formula	space group	system	theory	remark	result
NbSi2	P6_222	free-standing 1.32 nm thick (0001) film, 6-atomic-layer film with current flowing along [11-20] at 300 K	PBEsol on rescaled r2SCAN geometries	not checked against measurements	ballistic conductance per width (Fermi level shifted by -0.2 eV) 8.15 G₀/nm; ballistic conductance per width (Fermi level shifted by -0.1 eV) 8.52 G₀/nm; ballistic conductance per width (Fermi level shifted by +0.1 eV) 7.73 G₀/nm; ballistic conductance per width (Fermi level shifted by +0.2 eV) 8.03 G₀/nm
Al2Cu	I4/mcm	free-standing 1.12 nm thick (101) film, 18-atomic-layer slab, both surfaces Al-terminated, unrelaxed spacing of 0.34 Å to the subsurface Cu layer, ordered H adlayer (4.3 atoms/nm²) on the top surface, T = 300 K, transport along [010]	RPBE on rescaled r2SCAN geometries	not checked against measurements	ballistic conductance per width (Fermi level shifted by -0.2 eV) 8.20 G₀/nm; ballistic conductance per width (Fermi level shifted by -0.1 eV) 8.48 G₀/nm; ballistic conductance per width (Fermi level shifted by +0.1 eV) 7.44 G₀/nm; ballistic conductance per width (Fermi level shifted by +0.2 eV) 7.49 G₀/nm
TaC	Fm-3m	free-standing 1.12 nm thick (100) film, 5-atomic-layer film with current flowing along [001] at 300 K	PBEsol + non-self-consistent spin-orbit coupling on rescaled r2SCAN geometries	not checked against measurements	ballistic conductance per width (Fermi level shifted by -0.2 eV) 12.9 G₀/nm; ballistic conductance per width (Fermi level shifted by -0.1 eV) 13.3 G₀/nm; ballistic conductance per width (Fermi level shifted by +0.1 eV) 13.5 G₀/nm; ballistic conductance per width (Fermi level shifted by +0.2 eV) 13.4 G₀/nm
AlPt	P2_13	free-standing 3.9 nm thick (100) film, 32 atomic planes, Al/Pt-terminated top and bottom, each cut 0.92 Å above the next Al/Pt plane, 300 K, J ∥ lower-σ in-plane <100> axis	PBEsol on rescaled r2SCAN geometries	not checked against measurements	ballistic conductance per width 8.16 G₀/nm; ballistic conductance per cross-sectional area 0.162 ×10¹⁵ S/m²; ratio to the bulk's ballistic conductance per area 0.777; ratio to the bulk's conductivity (at the same constant relaxation time) 0.758
ZrSi2	Cmcm	free-standing 1.83 nm thick (001) film, 10-atomic-layer film with current flowing along [100] at 300 K	r2SCAN	not checked against measurements	ballistic conductance per width (Fermi level shifted by -0.2 eV) 7.97 G₀/nm; ballistic conductance per width (Fermi level shifted by -0.1 eV) 7.21 G₀/nm; ballistic conductance per width (Fermi level shifted by +0.1 eV) 4.68 G₀/nm; ballistic conductance per width (Fermi level shifted by +0.2 eV) 3.77 G₀/nm
Al2Pt	Fm-3m	free-standing 0.83 nm thick (110) film, 4-atomic-layer film with current flowing along [001] at 300 K	PBEsol on rescaled r2SCAN geometries	not checked against measurements	ballistic conductance per width (Fermi level shifted by -0.2 eV) 7.08 G₀/nm; ballistic conductance per width (Fermi level shifted by -0.1 eV) 7.38 G₀/nm; ballistic conductance per width (Fermi level shifted by +0.1 eV) 6.31 G₀/nm; ballistic conductance per width (Fermi level shifted by +0.2 eV) 7.22 G₀/nm
Au	Fm-3m	free-standing 1.19 nm thick (111) film, slab of 5 atomic layers, ordered F adlayer (6.8 atoms/nm²) on the top surface, 300 K, transport along [1-21]	PBEsol + non-self-consistent spin-orbit coupling on rescaled r2SCAN geometries	not checked against measurements	ballistic conductance per width 11.2 G₀/nm; ballistic conductance per cross-sectional area 0.733 ×10¹⁵ S/m²; ratio to the bulk's ballistic conductance per area 0.830; ratio to the bulk's conductivity (at the same constant relaxation time) 0.676; ratio to the clean film's ballistic conductance (along the same crystal direction) 0.839
NiSi2	Fm-3m	free-standing 0.62 nm thick (111) film, 6-atomic-layer slab, both surfaces Si-terminated, unrelaxed spacing of 0.78 Å to the subsurface Ni layer, ordered H adlayer (8 atoms/nm²) on the top surface, T = 300 K, transport along [1-21]	PBEsol on rescaled r2SCAN geometries	not checked against measurements	ballistic conductance per width 4.49 G₀/nm; ballistic conductance per cross-sectional area 0.559 ×10¹⁵ S/m²; ratio to the bulk's ballistic conductance per area 0.919; ratio to the bulk's conductivity (at the same constant relaxation time) 0.639; ratio to the clean film's ballistic conductance (along the same crystal direction) 0.844
TaAs	I41md	free-standing 4.1 nm thick (001) film, 28 atomic layers, unlike faces with the top one Ta-terminated, 300 K, current along the more conductive in-plane <100> axis	PBEsol on rescaled r2SCAN geometries	not checked against measurements; the relaxation wasn't fully converged	ballistic conductance per width 10.3 G₀/nm; ballistic conductance per cross-sectional area 0.195 ×10¹⁵ S/m²; ratio to the bulk's ballistic conductance per area 4.81; ratio to the bulk's conductivity (at the same constant relaxation time) 3.59; share of the ballistic conductance in the majority spin channel 52 %
PdSi	Pnma	free-standing 0.69 nm thick (010) film, 4-atomic-layer film with current flowing along [001] at 300 K	PBEsol on rescaled r2SCAN geometries	not checked against measurements	ballistic conductance per width (Fermi level shifted by -0.2 eV) 3.07 G₀/nm; ballistic conductance per width (Fermi level shifted by -0.1 eV) 3.44 G₀/nm; ballistic conductance per width (Fermi level shifted by +0.1 eV) 3.41 G₀/nm; ballistic conductance per width (Fermi level shifted by +0.2 eV) 3.60 G₀/nm
Rh	Fm-3m	free-standing 3.08 nm thick (111) film, slab of 14 atomic layers, ordered H adlayer (8 atoms/nm²) on the top surface, 300 K, transport along [10-1]	r2SCAN	not checked against measurements; magnetic here, unlike the bulk, perhaps spuriously; functionals differ widely on its moments	ballistic conductance per width 66.1 G₀/nm; ballistic conductance per cross-sectional area 1.66 ×10¹⁵ S/m²; ratio to the bulk's ballistic conductance per area 0.720; ratio to the bulk's conductivity (at the same constant relaxation time) 0.533; share of the ballistic conductance in the majority spin channel 50 %; ratio to the clean film's ballistic conductance (along the same crystal direction) 0.910
Mo	Im-3m	free-standing 1.18 nm thick (111) film, slab of 13 atomic layers, ordered Cl adlayer (5.8 atoms/nm²) on the top surface, 300 K, transport along [10-1]	RPBE on rescaled r2SCAN geometries	not checked against measurements	ballistic conductance per width (Fermi level shifted by -0.2 eV) 6.32 G₀/nm; ballistic conductance per width (Fermi level shifted by -0.1 eV) 6.69 G₀/nm; ballistic conductance per width (Fermi level shifted by +0.1 eV) 6.10 G₀/nm; ballistic conductance per width (Fermi level shifted by +0.2 eV) 4.18 G₀/nm
CoSi	P2_13	free-standing 1.75 nm thick (100) film, 32 atomic layers, Co/Si termination on both surfaces, each cut 0.87 Å above the next Co/Si layer, ordered N adlayer on the top surface at 5.2 atoms/nm², T = 300 K, transport along the lower-conductance in-plane <100> direction	r2SCAN	not checked against measurements; magnetic here, unlike the bulk, perhaps spuriously; functionals differ widely on its moments	ballistic conductance per width (Fermi level shifted by -0.2 eV) 3.75 G₀/nm; ballistic conductance per width (Fermi level shifted by -0.1 eV) 2.95 G₀/nm; ballistic conductance per width (Fermi level shifted by +0.1 eV) 3.17 G₀/nm; ballistic conductance per width (Fermi level shifted by +0.2 eV) 3.46 G₀/nm
ScAl3	Pm-3m	free-standing 1.3 nm thick (110) film, conduction along [001] at 300 K, ordered array of 4.2 oxygen adatoms per nm² on the upper face of 9 atomic layers ending in aluminum on both sides	r2SCAN	not checked against measurements	ballistic conductance per width 7.71 G₀/nm; ballistic conductance per cross-sectional area 0.459 ×10¹⁵ S/m²; ratio to the bulk's ballistic conductance per area 0.791; ratio to the bulk's conductivity (at the same constant relaxation time) 0.456; ratio to the clean film's ballistic conductance (along the same crystal direction) 0.745
NbP	I41md	free-standing 0.67 nm thick (100) film, 4 atomic layers, with 2.6 N atoms/nm² adsorbed in an ordered layer on the top face, 300 K, current along [001]	PBEsol + non-self-consistent spin-orbit coupling on rescaled r2SCAN geometries	not checked against measurements; functionals differ widely on its moments	ballistic conductance per width (Fermi level shifted by -0.2 eV) 1.11 G₀/nm; ballistic conductance per width (Fermi level shifted by -0.1 eV) 1.56 G₀/nm; ballistic conductance per width (Fermi level shifted by +0.1 eV) 2.20 G₀/nm; ballistic conductance per width (Fermi level shifted by +0.2 eV) 1.99 G₀/nm
TaN	Fm-3m	free-standing 0.47 nm thick (110) film, 3-atomic-layer film with current flowing along [001] at 300 K	RPBE on rescaled r2SCAN geometries	not checked against measurements; functionals differ widely on its moments	ballistic conductance per width (Fermi level shifted by -0.2 eV) 5.42 G₀/nm; ballistic conductance per width (Fermi level shifted by -0.1 eV) 5.69 G₀/nm; ballistic conductance per width (Fermi level shifted by +0.1 eV) 5.89 G₀/nm; ballistic conductance per width (Fermi level shifted by +0.2 eV) 5.59 G₀/nm
Pt2Si	I4/mmm	free-standing 0.66 nm thick (101) film, 6 atomic layers thick, terminated on each side by Pt 0.82 Å above the next Si plane before relaxation, current in the [010] direction at 300 K	RPBE on rescaled r2SCAN geometries	not checked against measurements	ballistic conductance per width (Fermi level shifted by -0.2 eV) 4.00 G₀/nm; ballistic conductance per width (Fermi level shifted by -0.1 eV) 4.04 G₀/nm; ballistic conductance per width (Fermi level shifted by +0.1 eV) 4.36 G₀/nm; ballistic conductance per width (Fermi level shifted by +0.2 eV) 4.90 G₀/nm
Co	Fm-3m	free-standing 1.84 nm thick (110) film, 15-atomic-layer film with current flowing along [1-10] at 300 K	PBEsol	not checked against measurements; a lower magnetic state may have been missed	ballistic conductance per width 32.3 G₀/nm; ballistic conductance per cross-sectional area 1.36 ×10¹⁵ S/m²; ratio to the bulk's ballistic conductance per area 0.819; ratio to the bulk's conductivity (at the same constant relaxation time) 0.783; share of the ballistic conductance in the majority spin channel 38 %
Ta2N	P-3m1	free-standing 0.44 nm thick (10-10) film, atomic layers: 5, termination: Ta on both faces, as-cut spacing to next Ta layer: 0.89 Å, temperature: 300 K, transport direction: [1-210]	PBEsol on rescaled r2SCAN geometries	not checked against measurements	ballistic conductance per width (Fermi level shifted by -0.2 eV) 9.05 G₀/nm; ballistic conductance per width (Fermi level shifted by -0.1 eV) 8.46 G₀/nm; ballistic conductance per width (Fermi level shifted by +0.1 eV) 6.48 G₀/nm; ballistic conductance per width (Fermi level shifted by +0.2 eV) 5.95 G₀/nm
HfAl3	I4/mmm	free-standing 0.66 nm thick (001) film, D0_22, 3-layer slab with Al termination on both sides, T = 300 K, transport along [010]	r2SCAN	not checked against measurements	ballistic conductance per width 5.02 G₀/nm; ballistic conductance per cross-sectional area 0.586 ×10¹⁵ S/m²; ratio to the bulk's ballistic conductance per area 1.12; ratio to the bulk's conductivity (at the same constant relaxation time) 0.913
OsSi	Pm-3m	free-standing 0.76 nm thick (111) film, 9 atomic layers, both faces Si-terminated, 300 K, current along [10-1]	PBEsol on rescaled r2SCAN geometries	not checked against measurements	ballistic conductance per width 6.47 G₀/nm; ballistic conductance per cross-sectional area 0.657 ×10¹⁵ S/m²; ratio to the bulk's ballistic conductance per area 1.40; ratio to the bulk's conductivity (at the same constant relaxation time) 0.738
ZrAl3	I4/mmm	free-standing 0.71 nm thick (110) film, D0₂₃-type film of 5 atomic planes, Al termination on both sides, T = 300 K, I ∥ [1-1-1]	PBEsol on rescaled r2SCAN geometries	not checked against measurements	ballistic conductance per width (Fermi level shifted by -0.2 eV) 4.99 G₀/nm; ballistic conductance per width (Fermi level shifted by -0.1 eV) 5.05 G₀/nm; ballistic conductance per width (Fermi level shifted by +0.1 eV) 4.01 G₀/nm; ballistic conductance per width (Fermi level shifted by +0.2 eV) 3.39 G₀/nm
WSi2	I4/mmm	free-standing 1.14 nm thick (110) film, 5 atomic layers, with 5.6 O atoms/nm² adsorbed in an ordered layer on the top face, 300 K, current along [1-10]	PBEsol + non-self-consistent spin-orbit coupling on rescaled r2SCAN geometries	not checked against measurements	ballistic conductance per width (Fermi level shifted by -0.2 eV) 5.64 G₀/nm; ballistic conductance per width (Fermi level shifted by -0.1 eV) 5.46 G₀/nm; ballistic conductance per width (Fermi level shifted by +0.1 eV) 4.98 G₀/nm; ballistic conductance per width (Fermi level shifted by +0.2 eV) 4.67 G₀/nm
WC	P-6m2	free-standing 0.71 nm thick (0001) film, 5 atomic layers, both faces W-terminated, with 6.8 F atoms/nm² adsorbed in an ordered layer on the top face, 300 K, current along [1-100]	PBEsol on rescaled r2SCAN geometries	not checked against measurements	ballistic conductance per width 5.99 G₀/nm; ballistic conductance per cross-sectional area 0.657 ×10¹⁵ S/m²; ratio to the bulk's ballistic conductance per area 2.17; ratio to the bulk's conductivity (at the same constant relaxation time) 1.54; ratio to the clean film's ballistic conductance (along the same crystal direction) 1.05
IrSi	Pnma	free-standing 0.83 nm thick (101) film, 12 atomic layers thick, terminated on each side by Ir 0.21 Å above the next Si plane before relaxation, current in the [10-1] direction at 300 K	r2SCAN	not checked against measurements; magnetic here, unlike the bulk, perhaps spuriously; functionals differ widely on its moments	ballistic conductance per width (Fermi level shifted by -0.2 eV) 3.68 G₀/nm; ballistic conductance per width (Fermi level shifted by -0.1 eV) 3.60 G₀/nm; ballistic conductance per width (Fermi level shifted by +0.1 eV) 4.01 G₀/nm; ballistic conductance per width (Fermi level shifted by +0.2 eV) 3.85 G₀/nm
Re	P6_3/mmc	free-standing 0.63 nm thick (10-11) film, conduction along [11-2-3] at 300 K, 6 layers of atoms, each face ending in Re and cut 0.35 Å above the layer beneath	PBEsol + non-self-consistent spin-orbit coupling on rescaled r2SCAN geometries	not checked against measurements	ballistic conductance per width 6.19 G₀/nm; ballistic conductance per cross-sectional area 0.762 ×10¹⁵ S/m²; ratio to the bulk's ballistic conductance per area 0.772; ratio to the bulk's conductivity (at the same constant relaxation time) 0.324
MoP	P-6m2	free-standing 1.11 nm thick (0001) film, conduction along [11-20] at 300 K, ordered array of 5.5 chlorine adatoms per nm² on the upper face of 7 atomic layers ending in molybdenum on both sides	r2SCAN	not checked against measurements; the adsorbed atoms are so close that they probably repel and overlap	ballistic conductance per width (Fermi level shifted by -0.2 eV) 8.67 G₀/nm; ballistic conductance per width (Fermi level shifted by -0.1 eV) 8.34 G₀/nm; ballistic conductance per width (Fermi level shifted by +0.1 eV) 6.08 G₀/nm; ballistic conductance per width (Fermi level shifted by +0.2 eV) 6.38 G₀/nm
Al3Ir	P63/mmc	free-standing 0.64 nm thick (11-20) film, 3 atomic layers, 300 K, current along [1-100]	PBEsol on rescaled r2SCAN geometries	not checked against measurements	ballistic conductance per width 4.72 G₀/nm; ballistic conductance per cross-sectional area 0.572 ×10¹⁵ S/m²; ratio to the bulk's ballistic conductance per area 2.16; ratio to the bulk's conductivity (at the same constant relaxation time) 1.70
Ti	P63/mmc	free-standing 0.46 nm thick (0001) film, 2 atomic layers, 300 K, current along [11-20]	r2SCAN	not checked against measurements; magnetic here, unlike the bulk, perhaps spuriously	ballistic conductance per width 2.52 G₀/nm; ballistic conductance per cross-sectional area 0.421 ×10¹⁵ S/m²; ratio to the bulk's ballistic conductance per area 0.689; ratio to the bulk's conductivity (at the same constant relaxation time) 0.651; share of the ballistic conductance in the better-conducting spin channel 50 %
Al3Pt2	P-3m1	free-standing 0.42 nm thick (01-12) film, 6-atomic-layer film with current flowing along [01-1-1] at 300 K	PBEsol + non-self-consistent spin-orbit coupling on rescaled r2SCAN geometries	not checked against measurements	ballistic conductance per width 2.27 G₀/nm; ballistic conductance per cross-sectional area 0.417 ×10¹⁵ S/m²; ratio to the bulk's ballistic conductance per area 0.976; ratio to the bulk's conductivity (at the same constant relaxation time) 0.515
AlNb3	Pm-3n	free-standing 0.72 nm thick (100) film, 5-atomic-layer film at 300 K, mixed Al–Nb termination at each surface, current flow along the less conducting <100> direction in the film plane	RPBE on rescaled r2SCAN geometries	not checked against measurements; functionals differ widely on its moments	ballistic conductance per width (Fermi level shifted by -0.2 eV) 5.66 G₀/nm; ballistic conductance per width (Fermi level shifted by -0.1 eV) 6.26 G₀/nm; ballistic conductance per width (Fermi level shifted by +0.1 eV) 3.04 G₀/nm; ballistic conductance per width (Fermi level shifted by +0.2 eV) 3.75 G₀/nm
Ni	Fm-3m	free-standing 2.94 nm thick (100) film, 17-atomic-layer film with current flowing along [001] at 300 K	RPBE on rescaled PBEsol geometries	not checked against measurements	ballistic conductance per width (Fermi level shifted by -0.2 eV) 56.3 G₀/nm; ballistic conductance per width (Fermi level shifted by -0.1 eV) 57.9 G₀/nm; ballistic conductance per width (Fermi level shifted by +0.1 eV) 59.8 G₀/nm; ballistic conductance per width (Fermi level shifted by +0.2 eV) 50.3 G₀/nm